Computed values

Compound	Space group	Case	Theory	Remark	Energy of substitution [eV]
SrAuSi$_3$	I4mm	Au-site Pd, biaxially strained by +0.75% in the ordered crystal's own (001) plane, 1 out of 9	GGA-PBEsol	-	-0.76
SiSn	Ama2	Ge substituting for Si (3-fold site), 1 in 16	GGA-PBEsol	-	-0.23
NbW$_2$MoSe$_8$	P$\bar{6}$m2	Se-site As (site 3 of 4), site fraction 1/24	PBE+D3(BJ)	-	1.51
cuprous oxide (Cu$_2$O)	Pn$\bar{3}$m	Cu-site Mn, site fraction 1/16	GGA-PBE	doubtful: it includes the strain energy of another functional's geometry	-0.32
Si$_2$GeSn	R3m	Si-site P (next to 1 Ge and 3 Sn), site fraction 1/14	GGA-PBE	doubtful	-0.03
MgCdZn2O4	Pmm2	Ga substituting for Cd, under -3% of biaxial strain in the (100) plane ({100} on the underlying tetragonal axes), 1 in 4	PET-MAD-S 1.6 (machine-learned potential)	-	-2.08
SrPd$_2$As$_2$	I4/mmm	Sr-site La, site fraction 1/5	PET-OMAD-S (machine-learned potential)	-	-0.68
Ni$_3$Al$_5$	C2/m	Al-site Cd (next to 7 Al and 5 Ni), site fraction 1/20	PET-OMat-S (machine-learned potential)	-	1.22
Hf2ZrCN	R3m	P substituting for N, 1 in 7	SevenNet-l3i5 (machine-learned potential)	-	1.75
Hf2ZrTiN4	P2/m	W substituting for Ti, 1 in 4	GGA-PBEsol	doubtful: it includes the strain energy of another functional's geometry	3.40
Mo$_6$IrAu	Pm$\bar{3}$	Au-site Pt, site fraction 1/4	GGA-PBE	-	-1.13
zinc-blende GaSb	F-43m	Pb substituting for Ga, 1 in 16	GGA-PBEsol	doubtful	0.92
WMoO4	-	Nb substituting for Mo in a sheet, 1 in 6	r²SCAN	-	-1.36
Al$_6$Sb$_5$As	Pm	Sb-site Te (site 2 of 5), site fraction 1/10	GGA-PBEsol	-	0.32
hexagonal tungsten carbide	P$\bar{6}$m2	C-site O, site fraction 1/18	GGA-PBEsol	-	-1.70
TiSn3S6Se2	Cm	Cl substituting for Se (next to 2 Sn and 1 Ti), 1 in 4	GGA-PBE	-	-1.46
ScLiSn	F$\bar{4}$3m	Li-site Cd, site fraction 1/8	GGA-PBE	-	0.33
YSc3AlN5	R3m	C substituting for N (site 1 of 5), 1 in 15	LDA	doubtful: it includes the strain energy of another functional's geometry	5.19
Ti$_4$Si$_3$Ge	Fmmm	Ge-site Sb, site fraction 1/4	GGA-PBE	-	0.87
InGaAl2N4	P3m1, No. 156	magnesium incorporated on the indium sublattice (Mg_In), sublattice concentration 1/4	MACE-MPA-0 (machine-learned potential)	-	-1.45
HfPN$_3$	Amm2	P-site As, site fraction 1/6	r²SCAN	doubtful	2.50
SrCdPI	Pmm2	In substituting for Cd, 1 in 8	GGA-PBEsol	doubtful	0.57
fcc silver	-	Pd on a lattice site, site fraction 1/27	GGA-PBE	doubtful: it includes the strain energy of another functional's geometry	-0.14
Ga6As5Bi	Cm	Ge substituting for Ga (site 2 of 6), 1 in 18	PET-OMAD-S+D3(BJ) (machine-learned potential)	-	0.82
sulphotsumoite (Bi$_3$Te$_2$S)	-	S-site O, site fraction 1/6	PBE+D3(BJ)	-	-0.51
Hf$_3$Si$_3$P$_8$	Imm2	Hf-site Ta (site 1 of 2), site fraction 1/6	PET-OMAD-S (machine-learned potential)	-	0.76
cubic tin telluride	-	Sn-site Al, site fraction 1/16	r²SCAN	doubtful	0.21
ScAl$_3$N$_4$	Cm	Sc-site Mg (site 2 of 2), site fraction 1/4	MACE-MPA-0 (machine-learned potential)	-	1.93
SnSi$_5$C$_6$	P3m1	C-site P (site 1 of 6), site fraction 1/18	GGA-PBEsol	doubtful: it includes the strain energy of another functional's geometry	1.64
mercury sulfide (HgS)	P6$_3$mc	Hg-site Al (site 2 of 3), site fraction 1/18	PET-OMAD-S (machine-learned potential)	-	-2.03
Ni$_4$As$_3$Se$_5$	R3	Ni-site Pd (next to 3 As and 3 Se), site fraction 1/8	GGA-PBEsol	-	-0.05
FeNiB$_2$	Pmn2$_1$	B-site C (next to 2 B, 3 Fe and 4 Ni), site fraction 1/16	MACE-MPA-0 (machine-learned potential)	-	1.70